crystal	method	remark	result
hexagonal BN (0001) with a Ni2In3 (0001) overlayer	r²SCAN+rVV10 with HSE06 band edges	this method failed a lab check: a barrier's change between two metals on one substrate	electron Schottky barrier 2.65 eV; hole Schottky barrier 2.87 eV
Gd on top of In2AsP (001)	r²SCAN with HSE06 band edges	this method failed a lab check: a barrier's change between two contacts on one III–V crystal; this method failed a lab check: a barrier's change between two nitrides or other such compounds on Si or Ge; 4f levels left out	electron Schottky barrier -0.176 eV; hole Schottky barrier 0.927 eV
Zr on top of Ga2AsP (110)	r²SCAN with HSE06 band edges	this method failed a lab check: a barrier's change between two contacts on one III–V crystal; this method failed a lab check: a barrier's change between two nitrides or other such compounds on Si or Ge	electron Schottky barrier 0.988 eV; hole Schottky barrier 0.820 eV
P63/mmc Ti(0001) on P42/nmc HfO2(001)	r²SCAN+rVV10 with HSE06 band edges	this method failed a lab check: a barrier's change between two metals on one substrate	electron Schottky barrier 1.06 eV; hole Schottky barrier 5.25 eV
InSe (0001) [P-6m2] with a TiAl (110) overlayer	r²SCAN+rVV10 with HSE06 band edges	this method failed a lab check: a barrier's change between two metals on one substrate	electron Schottky barrier 0.434 eV; hole Schottky barrier 0.668 eV
BaTe (100) with a Cu3Al (001) overlayer	r²SCAN+rVV10 with HSE06 band edges	this method failed a lab check: a barrier's change between two metals on one substrate	electron Schottky barrier 0.573 eV; hole Schottky barrier 1.47 eV
Pm-3m TiIr3(110) on F-43m ZnS(110)	r²SCAN+rVV10 with HSE06 band edges	this method failed a lab check: a barrier's change between two metals on one substrate	electron Schottky barrier 1.42 eV; hole Schottky barrier 1.98 eV
Sc5Si3 on SiGe(110)	r²SCAN with HSE06 band edges	-	electron Schottky barrier 0.592 eV; hole Schottky barrier 0.442 eV
Hf (0001)/antifluorite-structured Li2O (111) stack	r²SCAN+rVV10 with HSE06 band edges	-	electron Schottky barrier 4.03 eV
R-3m Pt3Te4(0001) on Fm-3m LiH(100)	r²SCAN+rVV10 with HSE06 band edges	this method failed a lab check: a barrier's change between two metals on one substrate	electron Schottky barrier 3.14 eV; hole Schottky barrier 0.826 eV
MgO (100) with a TiSb2 (110) overlayer	r²SCAN+rVV10 with HSE06 band edges	this method failed a lab check: a barrier's change between two metals on one substrate	electron Schottky barrier 4.48 eV; hole Schottky barrier 2.22 eV
BaS (100) with a Nb2Se (100) overlayer	r²SCAN+rVV10 with HSE06 band edges	this method failed a lab check: a barrier's change between two metals on one substrate	electron Schottky barrier 0.297 eV; hole Schottky barrier 2.77 eV
Ge (110) with a NbGe2 (10-10) overlayer	r²SCAN+rVV10 with HSE06 band edges	this method failed a lab check: a barrier's change between two metals on one substrate	electron Schottky barrier 0.780 eV; hole Schottky barrier -0.109 eV
SnO2 (100) with a CoB (001) overlayer, lattice match 2	r²SCAN+rVV10 with HSE06 band edges	this method failed a lab check: a barrier's change between two metals on one substrate	electron Schottky barrier -0.182 eV; hole Schottky barrier 3.04 eV
Ir (111)/rutile-structured SnO2 (110) stack	r²SCAN+rVV10 with HSE06 band edges	-	electron Schottky barrier 0.258 eV
SrTiO3 (100) with a NbPd3 (001) overlayer	r²SCAN+rVV10 with HSE06 band edges	this method failed a lab check: a barrier's change between two metals on one substrate	electron Schottky barrier 0.186 eV; hole Schottky barrier 3.15 eV
NaCl (110) with a SrHg (110) overlayer, lattice match 3	r²SCAN+rVV10 with HSE06 band edges	this method failed a lab check: a barrier's change between two metals on one substrate	electron Schottky barrier 0.960 eV; hole Schottky barrier 5.73 eV
K2Te (110) with a NbAu2 (10-11) overlayer	r²SCAN+rVV10 with HSE06 band edges	this method failed a lab check: a barrier's change between two metals on one substrate	electron Schottky barrier 0.747 eV; hole Schottky barrier 2.03 eV
cubic C (111) with a CoSi2 (111) overlayer	r²SCAN+rVV10 with HSE06 band edges	this method failed a lab check: a barrier's change between two metals on one substrate	electron Schottky barrier 4.36 eV; hole Schottky barrier 0.941 eV
Ag2GeS3 (110) with an Au (100) overlayer	r²SCAN+rVV10 with HSE06 band edges	this method failed a lab check: a barrier's change between two metals on one substrate	electron Schottky barrier 0.768 eV; hole Schottky barrier 0.853 eV
CuInO2 (01-12) with an Au (111) overlayer	r²SCAN+rVV10 with HSE06 band edges	this method failed a lab check: a barrier's change between two metals on one substrate	electron Schottky barrier 0.689 eV; hole Schottky barrier 0.998 eV
TiO2 (110) [P42/mnm] with a RhSi (111) overlayer	r²SCAN+rVV10 with HSE06 band edges	this method failed a lab check: a barrier's change between two metals on one substrate	electron Schottky barrier 0.428 eV; hole Schottky barrier 2.95 eV
AlN (11-20) with a NdCd (110) overlayer	r²SCAN+rVV10 with HSE06 band edges	this method failed a lab check: a barrier's change between two metals on one substrate; 4f levels left out	electron Schottky barrier 2.59 eV; hole Schottky barrier 3.05 eV
C2/m Nb6C5(11-1) on P3221 SiO2(10-10)	r²SCAN+rVV10 with HSE06 band edges	this method failed a lab check: a barrier's change between two metals on one substrate	electron Schottky barrier 3.75 eV; hole Schottky barrier 4.11 eV